We ran r²SCAN on MgCuAg2 (space group Fm-3m) and found that its colour CIELAB (L*) is 96, its colour CIELAB (a*) is -7, its colour CIELAB (b*) is 30 and its colour CIELAB (C*) is 31.